First-principles data

Compound  Space group  Case  experiment  Functional  Result
Y3Mg4Al2  P-62m  -  -  GGA-PBE  net magnetic moment 0.0 μB/atom
TiCl2F2  C2/m  -  -  r2SCAN+rVV10  net magnetic moment 0.0 μB/atom
NaAcRe2O6  Pmn21  -  -  r²SCAN  net magnetic moment 0.0 μB/atom
RbFe2O4  C2/m  -  -  r2SCAN+U  calculated band gap 0.0 eV
LaMo6Se6S2  R-3  -  -  GGA-PBE  density 6.68 g/cm³; energy above competing phases -1 meV/atom; cohesive energy 5.10 eV/atom; states at Fermi level 0.53 per eV per atom
SmRu2SiP  I4mm  -  -  GGA-PBE  shear modulus 98 GPa; Young's modulus 243 GPa
LiC  Immm  -  density 1.31 g/cm³ (orthorhombic, X-ray)  GGA-PBE  density 1.34 g/cm³; energy above competing phases 4 meV/atom; cohesive energy 4.73 eV/atom
Co2NiPt  I-4  -  -  r²SCAN  density 12.84 g/cm³; cohesive energy 4.99 eV/atom; states at Fermi level 0.948 per eV per atom
Zr5Pt3Sn  P63/mcm  -  -  GGA-PBE  formation energy -0.7 eV/atom
NaY2F7  Cmc21  -  -  GGA-PBE  density 3.79 g/cm³; energy above competing phases 46 meV/atom; cohesive energy 5.57 eV/atom
Th2WN3  Immm  -  -  r²SCAN  formation energy -1.4 eV/atom
RuAsTe  P21/c  -  -  r²SCAN  formation energy -0.5 eV/atom
FeHf4I4  Ibam  -  -  r2SCAN+rVV10  formation energy -0.5 eV/atom
Ba2Mn2CuAlP4  P-4m2  double counting: following, kelvin: 600  -  PBEsol+DMFT at 600 K  magnetic ions' share of the states at the poorer edge of the gap by DMFT, taken as 0 if there is no gap or a wide band sets it 0.0 %
NbReO4Br4  C2  -  -  r2SCAN+rVV10  formation energy -1.5 eV/atom
KBaBr3  R-3  -  -  G0W0@r2SCAN  least direct gap by G0W0 from r2SCAN 7.34 eV; excess of the least direct gap over the band gap by G0W0 from r2SCAN 0.00 eV